First-principles data

Within TASK, interstitial O near the interface of amorphous HfO2 on amorphous In2O3 (2.3 Å into the amorphous In2O3 from interface 2, bonded to 1 In + 1 O at charge +2, bonded to 3 In at charge -2) (remark: one site in one model; the glass itself may hold the carrier; not converged with the cell's size; the same calculation in HSE06 missed its lab check) is found to have a transition level above valence band of amorphous In2O3 (+2/+1) of 0.35 eV and a transition level above valence band of amorphous In2O3 (+1/0) of 0.61 eV.